When scandium at the hafnium position complexed with an oxygen vacancy defect in hafnium dioxide (HfO₂) in Pca2₁, No. 29 (defect charge +2, S = 1/2, O position (3 × Hf, d_avg = 2.10 Å), ~C1 point symmetry) is calculated with HSE06 (remark: the electron may be partly the host's own), the N↑ − N↓ summed over all Hf atoms is -0.03 electrons, the N↑ − N↓ summed over all O atoms is 1.04 electrons and the N↑ − N↓ summed over all Sc atoms is -0.01 electrons.
When an H atom (neighbours Zn at 1.67 Å (which has 3 O), In at 2.22 Å (4 O); nearest O at 2.82 and 2.96 Å) at an O vacancy holding one H (charge 0; as H on metal; the missing O was bonded to 2 In and 1 Zn; nearest metals Zn at 2.0 Å, In at 2.1 Å, In at 2.6 Å, Zn at 2.8 Å and Zn at 3.0 Å) in amorphous InZnO_x (In/Zn = 1/5) is calculated with LAK on r2SCAN geometries (remark: not checked against measurements; a learned potential made the glass; it may ionize in a larger cell; this form is never the stable one in HSE06), the isotropic ¹H HFCC is 121 MHz, the A_min(¹H) (hyperfine principal value of smallest magnitude) is 116 MHz, the ¹H A-tensor principal value (middle by absolute value) is 118 MHz and the ¹H A-tensor principal value (largest by absolute value) is 130 MHz.
We ran r2SCAN+rVV10 on a C atom (bonded to 3 C, and to Rh of the surface) of intact adsorbed Pt(MeCp)Me3 on bare Rh(111) (coverage 1.01 per nm²) (remark: partly dissociated, with a bond stretched by over 18%) and found that its d_min(C–C) is 1.50 Å, its length of the longest carbon–carbon bond is 1.52 Å, its adsorbate–substrate bond distance d(C–Rh) is 2.12 Å and its z coordinate relative to the highest non-hydrogen atom of the slab without adsorbate is 2.2 Å.
We ran PBEsol on the band of the C-C stretch of CH bonded to two C (mixed with the Si-C stretch of C bonded to two C and Si; bend of CH bonded to two C; the 3rd highest in wavenumber of 3 such; one mode per cell) at the reacting site after the step O-H* + SiPh(OMe)3 → O-SiPh(OMe)2* + MeOH on hydroxylated α-Al₂O₃(0001) surface with 15.3 bridging OH groups per nm² (cell area 1.4 nm²) (remark: not checked against measurements; the product may have lower forms; rough, from few k-points) and found that its sum of the two in-plane components of the infrared intensity per cell is 47 km/mol.